First-principles data

CaCoCrWSe6 (P1) / DFT-r2SCAN / energy of formation: -0.8 eV/atom
CMnRe (P63mc) / DFT-r2SCAN / volume: 10 Å³/atom